DFT results

Q: What does DFT-HSE06 give for a (10-10)-oriented surface of Rh3Sn intermetallic (space group P6_3/mmc) (t_film = 9.6 Å)?
A: The work function φ is 4.71 eV.

Q: What does DFT-PBEsol give for a (10-10)-oriented surface of Ca2Zn3Al intermetallic (space group P6_3/mmc) (t_film = 4.8 Å) (remark: doubtful)?
A: The density of states within about 0.2 eV of the Fermi energy is 0.767 states/eV per atom.

Task: estimate the DFT-HSE06 result for a (100)-oriented surface of ordered In0.2Ga0.8As0.8Sb0.2 (space group Imm2) (t_film = 6.2 Å).
Answer: theoretical E_g^dir 1.014 eV

Task: estimate the DFT (LDA) result for the (100) surface of YbCr2Si2 (space group I4/mmm) (7.4 Å film) (remark: doubtful; 4f moments left out).
Answer: density of states within about 0.2 eV of the Fermi energy 1.079 states/eV per atom, spin polarization ratio near the Fermi energy 4.90 % and largest local magnetic moment (spin contribution) 1.046 μ_B

Q: What does DFT-HSE06 give for O substituting for N in LaVN2 (space group P31) (1 in 18)?
A: The density of states within about 0.4 eV of the Fermi energy is 0.458 states/eV per atom.

Task: estimate the DFT-PBEsol result for a neutral Cs vacancy in CsAuTe2Se (space group C2/c) (40-atom cell, from the pure elements).
Answer: defect formation enthalpy ΔH_f 2.89 eV

Q: What does DFT-HSE06 give for ordered Sn0.4Ge0.2Si0.4 (space group P-1) (remark: doubtful: the k-points may have missed a band edge, or a crossing of bands)?
A: The theoretical maximum bandgap in the neighbourhood of the Fermi energy is 0.413 eV and the theoretical energy of the lowest unoccupied state relative to the highest occupied state is 0.413 eV.

Task: estimate the EV93 result for a (010)-oriented surface of Au6Ag2Ge (gold silver germanide) (space group Cmmm) (t_film = 14.1 Å).
Answer: work function φ 4.22 eV

Q: What does SCAN+rVV10 give for a (100)-oriented surface of AgZnPO4 (space group I-4) (t_film = 7.7 Å)?
A: The theoretical E_g^dir is 2.472 eV.

Q: What does PBEsol+D3(BJ) give for a neutral Na-on-Ag antisite in K2NaAg3C6N6 (space group P-31m) (36-atom cell, from the pure elements) (remark: doubtful: it includes the strain energy of another functional's geometry)?
A: The defect formation enthalpy ΔH_f is -1.41 eV.

Task: estimate the DFT-PBEsol result for Ba2CaF6 (space group Immm) (remark: doubtful).
Answer: hole effective mass m_h* harmonically averaged over directions 3.938 m_0

Q: What does r²SCAN+rVV10 give for a sheet of ReOF2 (space group C2/m) (number of layers: 2)?
A: The energy of cleavage is 0.30 J/m^2.